Cmce CoGe2(110) on I-42d CuAlSe2(101) by r2SCAN+rVV10 with HSE06 band edges (remark: this method failed a lab check: a barrier's change between two metals on one substrate) -> electron barrier height 1.16 eV, hole barrier height 1.15 eV
Fm-3m Ir(100)/Pm-3m BaSnO3(100) interface by r2SCAN+rVV10 with HSE06 band edges (remark: this method failed a lab check: a barrier's change between two metals on one substrate) -> electron barrier height -0.601 eV, hole barrier height 3.19 eV
P-31c Ti6O(0001) on Fm-3m CdF2(111) by r2SCAN+rVV10 with HSE06 band edges (remark: this method failed a lab check: a barrier's change between two metals on one substrate) -> electron barrier height -0.0120 eV, hole barrier height 5.24 eV
P63/mmc Zn(10-10)/Fm-3m CaS(100) interface by r2SCAN+rVV10 with HSE06 band edges (remark: this method failed a lab check: a barrier's change between two metals on one substrate) -> electron barrier height 0.878 eV, hole barrier height 2.52 eV
P-6m2 MoP(10-10)/P42/mnm SnO2(100) interface by r2SCAN+rVV10 with HSE06 band edges (remark: this method failed a lab check: a barrier's change between two metals on one substrate) -> electron barrier height -0.0409 eV, hole barrier height 2.89 eV
P63/mmc Cd(10-10) on Pm-3m KTaO3(110) by r2SCAN+rVV10 with HSE06 band edges (remark: this method failed a lab check: a barrier's change between two metals on one substrate) -> electron barrier height -0.229 eV, hole barrier height 3.66 eV
Ru2Si/InGaAs2(110) metal-semiconductor junction by r2SCAN with HSE06 band edges (remark: this method failed a lab check: a barrier's change between two contacts on one III–V crystal; this method failed a lab check: a barrier's change between two nitrides or other such compounds on Si or Ge) -> electron barrier height -0.280 eV, hole barrier height 0.799 eV
I41/amd YSi2(103)/Fm-3m CaO(100) interface, fit 2 by r2SCAN+rVV10 with HSE06 band edges (remark: this method failed a lab check: a barrier's change between two metals on one substrate) -> electron barrier height 1.94 eV, hole barrier height 3.37 eV